DFT results

- tetragonal tellurium(IV) oxide in #113: r²SCAN+D4 mass per unit volume 5.17 g cm⁻³; vs measured: TeO2 (α (paratellurite), P41212): density = 6 g/cm³ (single crystal)
- Ni2Mn3O8 in Pmn21: r²SCAN mass per unit volume 5.34 g cm⁻³, decomposition energy (negative if stable) 39 meV/atom, cohesive energy 4.98 eV per atom
- orthorhombic Na2CdGeS4 in #31: r²SCAN+rVV10 mass per unit volume 3.01 g cm⁻³, cohesive energy 3.40 eV per atom
- orthorhombic SrCdAlF7 in #61: r²SCAN+rVV10 mass per unit volume 4.86 g cm⁻³, decomposition energy (negative if stable) 5 meV/atom, cohesive energy 4.95 eV per atom
- rhombohedral ordered ScTe0.5Se0.5 in #160: r²SCAN mass per unit volume 5.43 g cm⁻³, decomposition energy (negative if stable) 43 meV/atom, cohesive energy 4.78 eV per atom, Fermi-level density of states 0.12 per eV per atom
- orthorhombic AlB2P3 in #44: r²SCAN mass per unit volume 2.73 g cm⁻³, decomposition energy (negative if stable) 196 meV/atom, cohesive energy 4.73 eV per atom
- triclinic ScSiO2(BO3) in #2, without spin polarization: r²SCAN mass per unit volume 2.99 g cm⁻³, cohesive energy 6.77 eV per atom
- orthorhombic TiGa3Si2 in #44: r²SCAN mass per unit volume 5.10 g cm⁻³, decomposition energy (negative if stable) 35 meV/atom, cohesive energy 4.00 eV per atom, Fermi-level density of states 0.24 per eV per atom
- monoclinic SrBiNbO5 in #14: r²SCAN mass per unit volume 6.84 g cm⁻³, decomposition energy (negative if stable) 10 meV/atom, cohesive energy 5.68 eV per atom
- monoclinic BaCu3SbO5 in #10: r²SCAN mass per unit volume 5.90 g cm⁻³, decomposition energy (negative if stable) 69 meV/atom, cohesive energy 4.45 eV per atom
- monoclinic Sc2SnO4 in #15: r²SCAN+rVV10 mass per unit volume 4.53 g cm⁻³, decomposition energy (negative if stable) 63 meV/atom, cohesive energy 6.48 eV per atom
- monoclinic Ru2SiO7 in #15: r²SCAN+rVV10 mass per unit volume 5.96 g cm⁻³, decomposition energy (negative if stable) 77 meV/atom, cohesive energy 5.41 eV per atom